DFT results

The Zn-N pair (Zn_In–N_O) in bixbyite In2O3 (q = +2, S = 1, 6-coordinate In site, mean In–O distance 2.19 Å, near-C1 symmetry) was studied in r2SCAN on HSE06 geometries, where its total net spin on indium atoms equals 0.05 electrons, its total net spin on nitrogen atoms equals 1.19 electrons, its total net spin on oxygen atoms equals 0.73 electrons and its total net spin on zinc atoms equals 0.03 electrons.